DFT results

compound & symmetry & system & functional & remark & γ$_{surf}$ [J/m²] \\
\hline
yttrium sesquiselenide & #70 & (001)-oriented surface & DFT-r2SCAN & - & 0.52 \\
CoAl$_3$O$_6$ & #146 & (01$\bar{1}$2)-oriented surface, spin-unpolarized & DFT-r2SCAN & - & 1.92 \\
Hg$_3$TeS$_2$ & #44 & (010)-oriented surface & r²SCAN+rVV10 & - & 0.30 \\
rhodonite (MnSiO3) & P-1 & (01-1) surface & r²SCAN+U & - & 0.68 \\
monoclinic GeP & C2/m & (20-1) surface & r²SCAN+D4 & - & 0.14 \\
Nb$_2$Ni$_3$Si Laves phase & - & (21$\bar{3}$0)-oriented surface & DFT-r2SCAN & - & 2.67 \\
Mg$_8$Pt$_4$B & #227 & (331)-oriented surface & DFT-r2SCAN & - & 1.23 \\
NiIrGe$_2$ & #11 & (001)-oriented surface, spin-unpolarized & DFT-r2SCAN & - & 1.64 \\
ZrNi4Zn & F-43m & (210) surface, no spin & RPBE & - & 1.86 \\
InGa$_2$P$_3$ & #9 & (010)-oriented surface & DFT-r2SCAN & - & 0.82 \\
calcium cyanamide & #166 & (01$\bar{1}$2)-oriented surface & r²SCAN+rVV10 & - & 0.59 \\
B2 PdAl & #221 & (110)-oriented surface & DFT-r2SCAN & - & 1.33 \\
Mg3HfCu8 & R3m & (10-11) surface & DFT-r2SCAN & - & 1.54 \\
Ti$_{12}$Sn$_3$O$_{28}$(CO$_4$) & #5 & (11$\bar{2}$)-oriented surface & DFT-r2SCAN & perhaps lowered by a distortion & 0.93 \\
LiPdSi & #194 & (10$\bar{1}$2)-oriented surface & DFT-r2SCAN & - & 0.85 \\
ScHfOs2 & Fm-3m & (110) surface & DFT-r2SCAN & - & 2.60 \\